polar o-phase (Pca21) ZrO2 (011) film with 6 layers of metal ions and vacuum on both sides, polar along c, 1×2 lateral cell, O²⁻ excess on the positive face and equal deficit on the negative face, each 1 per 76 Å² by PBEsol on r2SCAN+rVV10 geometries (remark: not checked against measurements; the bare film is only metastable) -> (E − E_bare)/N for N charge pairs placed on the film's surfaces -2.050 eV
free-standing (100) slab of antipolar orthorhombic (Pbca) Hf0.5Zr0.5O2 with 6 cation layers, indexed with a = 10.0 Å, b = 5.2 Å, c = 5.1 Å, alternating Hf/Zr layers, coverage of 1 H2O per 27 Å² surface cell on each side by PBEsol on r2SCAN+rVV10 geometries (remark: the same calculation in r2SCAN+rVV10 missed its lab check; the bare film is only metastable) -> E_ads per H2O on the clean slab (negative if exothermic) -1.823 eV